DFT results

ωB97M(2)//PBE0-D3(BJ) predicts that the gas-phase reaction WO2Br2 → WO2Br + Br (remark: not checked against measurements) has a reaction enthalpy at 298 K of 387.6 kJ/mol. r2SCAN+rVV10 gives tBuNH2 adsorbed on bare NiSi(010), in the setting Pnma, whose b is the shortest axis (coverage 0.89 per nm², intact) (remark: the thin slab distorts; the surface is metastable, as it has a lower form) a net Bader charge on the adsorbate of -0.06 e and a work function change on adsorption of -1.19 eV. rev-vdW-DF2//r2SCAN+rVV10 gives the reaction SiCl4 → SiCl3* + Cl* (dissociative adsorption) on unpassivated Ru(0001) surface (lateral cell area of 1.01 nm²) (remark: r2SCAN+rVV10 missed its lab check on barriers) an activation barrier (from the adsorbed state) of 0.22 eV, a transition-state energy (relative to the separated reactants) of -0.33 eV and an overall barrier (largest rise from any state to a later one) of 0.22 eV. HSE gives a Co_Ga center in monoclinic indium gallium zinc oxide (InGaZnO₄) (P2/m) (Ga and Zn ordered in rows, charge 0, spin 2, about Cs symmetry, nucleus: Co with 5 O at 1.87 to 2.16 Å, part of the defect and with the most spin) (remark: transition-metal guests' couplings missed their lab check; the orbital term is left out, and may be large) an isotropic ⁵⁹Co hyperfine coupling a of -159 MHz and an axial ⁵⁹Co hyperfine coupling b (A∥ = a + 2b) of 43.9 MHz.